crystal  symmetry  system  functional  remark  result
monoclinic Ag6Ni3Sb2  C2/m  -  AM05  -  electronic density of states near the Fermi level (within about 0.4 eV) 0.533 states/eV per atom
orthorhombic La2CN3Cl  Cmmm  neutral V_La defect (6-fold site), relative to the pure elements, supercell of 28 atoms  PET-OMat-S (machine-learned potential)  -  formation enthalpy 6.31 eV
trigonal ZnPt6La2(0001) slab  P-3m1  d_slab = 18.2 Å  vdW-DF-cx  -  E_vac − E_F 4.92 eV
CrCo4Ga3  P4/mmm  -  DFT-PBEsol  -  unit cell dimension a 2.840 angstrom; c-axis lattice parameter 11.29 angstrom
Sb2STe2  -  neutral V_S defect (3-fold site) in a sheet, 40 atoms per supercell  DFT-HSE06  doubtful: the cells may differ in a second way, such as a distortion that only some of them made, so their differences needn't come from the stated change  theoretical largest energy gap near the Fermi level 1.407 eV; theoretical energy gap between occupied and unoccupied states 1.407 eV
cubic PdMoTiZr  F-43m  -  TM  -  electronic density of states near the Fermi level (within about 0.4 eV) 0.608 states/eV per atom
Hf2Ti3N4  P-3m1  -  OFR2  -  electronic density of states near the Fermi level (within about 0.4 eV) 0.467 states/eV per atom
hexagonal WSe2  P-6m2  neutral V_W defect (site 3 of 3), 36-atom simulation cell, Se-rich chemical potentials  rVV10  -  formation enthalpy 2.74 eV
cubic CuPt7  Fm-3m  Rh_Pt defect (next to 12 Pt), 1 out of 28  DFT-r2SCAN  -  electronic density of states near the Fermi level (within about 0.4 eV) 1.133 states/eV per atom
monoclinic W4SiSe7  Cm  distant dopant pair  r2SCAN+rVV10  doubtful: the moment doesn't fit the electron count, so bands are partly filled on this k-mesh  cell spin magnetic moment 1.341 Bohr magnetons; largest local magnetic moment (spin contribution) 0.223 Bohr magnetons
Cd3ZnSe3Te  Pm  Au substituting for Zn, 1 in 4  DFT-HSE06  -  theoretical largest energy gap near the Fermi level 0.924 eV; theoretical energy gap between occupied and unoccupied states 0.000 eV
tetragonal ZnAu3Y4(110) slab  P4/mmm  d_slab = 7.5 Å  DFT-PBEsol  -  E_vac − E_F 3.42 eV